Calculated properties

At the HSE06-D3(BJ)//r²SCAN+rVV10 level, the etch step (*Si)2(*SiH)SiBr + H2O(g) → (*Si)2SiBr(OH) + *SiH2 (H2O breaking the Si-Si dimer bond) on Si(100)-(2×1), with one H on each dimer atom (1.18 nm² cell) (remark: not checked against measurements) shows a reactant adsorption energy (negative if bound) of -0.26 eV and an E(product) − E(separated reactants) of -0.68 eV.